Calculated properties

When an O atom (bonded to 1 In and 3 Ga; 3.43 Å from the defect) at an O vacancy (charge +2; the missing O was bonded to 2 In and 1 Ga; nearest metals Ga at 2.1 Å, In at 2.2 Å, In at 2.4 Å, Ga at 2.9 Å and Ga at 3.4 Å) in amorphous InGaO_x (In/Ga = 1/2) is calculated with LAK on r2SCAN geometries (remark: such values missed their lab check; a learned potential made the glass; the sign means little, as η is near 1), the oxygen-17 quadrupolar coupling C_Q is 2.19 MHz. When an O atom (bonded to 2 In and 1 Ga; to 2 In, 1 Ga and 1 Zn without the defect; 2.65 Å from the defect) at an O vacancy holding one H (charge -1; as H on metal; the missing O was bonded to 1 In, 1 Ga and 1 Zn; nearest metals In at 1.7 Å, Ga at 1.8 Å, Ga at 2.7 Å, Ga at 3.1 Å and In at 3.7 Å) in amorphous indium gallium zinc oxide with an atomic ratio of In:Ga:Zn = 3:2:1 is calculated with LAK on r2SCAN geometries (remark: such values missed their lab check; a learned potential made the glass; metals trap two of the electrons, and in HSE06 such forms are almost never as stable as charge +1; includes a lasting rearrangement of the glass), the oxygen-17 quadrupolar coupling C_Q is 5.25 MHz. We ran r2SCAN with semicore states on an O atom (bonded to 4 In at 2.16 to 2.31 Å) in amorphous InGaO_x (In/Ga = 2/1) (quenched structure 3, no defects) (remark: such values missed their lab check; a learned potential made the glass) and found that its oxygen-17 quadrupolar coupling C_Q is -2.49 MHz. We ran LAK on r2SCAN geometries on an O atom (bonded to 2 In and 1 Ga; 2.49 Å from the defect) at an O vacancy with one H 3.0 Å away (charge +1; as H on metal; the missing O was bonded to 2 In and 2 Ga; the metals nearest to the vacant site are In at 2.2 Å, Ga at 2.4 Å, Ga at 2.4 Å, In at 2.8 Å and Ga at 3.4 Å) in amorphous InGaO_x (In/Ga = 1/1) (remark: such values missed their lab check; a learned potential made the glass) and found that its oxygen-17 quadrupolar coupling C_Q is 4.96 MHz. When an O atom (bonded to 3 In; 3.08 Å from the defect) at an O vacancy with one H 3.7 Å away (charge -1; as H on metal; the missing O was bonded to 4 In; the metals nearest to the vacant site are Ga at 1.7 Å, In at 1.7 Å, In at 1.8 Å, In at 3.2 Å and Zn at 3.6 Å) in amorphous indium gallium zinc oxide with an atomic ratio of In:Ga:Zn = 4:1:1 is calculated with r²SCAN (remark: such values missed their lab check; a learned potential made the glass; it may ionize in a larger cell; metals trap two of the electrons, and in HSE06 such forms are almost never as stable as charge +1), the oxygen-17 quadrupolar coupling C_Q is 4.25 MHz and the quadrupolar asymmetry parameter ηQ is 0.25. When an O atom (bonded to 2 Ga and 1 Zn; 3.11 Å from the defect) at an O vacancy (charge 0; the missing O was bonded to 2 Ga and 1 Zn; nearest metals Ga at 1.7 Å, Zn at 1.7 Å, Ga at 2.4 Å, Ga at 3.2 Å and Ga at 3.5 Å) in amorphous GaZnO_x (Ga/Zn = 2/1) is calculated with HSE06 on r2SCAN geometries (remark: such values missed their lab check; a learned potential made the glass), the oxygen-17 quadrupolar coupling C_Q is 6.24 MHz. We ran r²SCAN on an O atom (bonded to 2 In and 2 Ga; 3.56 Å from the defect) at interstitial H (charge +1; as a hydroxyl; nearest metals Ga at 2.3 Å, Ga at 2.5 Å, Ga at 2.7 Å, In at 2.9 Å and In at 3.1 Å) in amorphous InGaO_x (In/Ga = 1/5) (remark: such values missed their lab check; a learned potential made the glass) and found that its oxygen-17 quadrupolar coupling C_Q is 2.64 MHz and its quadrupolar asymmetry parameter ηQ is 0.78. We ran LAK on r2SCAN geometries on an O atom (bonded to 3 In and 1 Zn; 3.13 Å from the defect) at interstitial H (charge -1; as H on metal; nearest metals Zn at 1.7 Å, Zn at 1.8 Å, Zn at 2.4 Å, Zn at 3.0 Å and Zn at 3.3 Å) in amorphous InZnO_x (In/Zn = 1/3) (remark: such values missed their lab check; a learned potential made the glass; it may ionize in a larger cell; usually not the lowest form at this charge) and found that its oxygen-17 quadrupolar coupling C_Q is 1.95 MHz.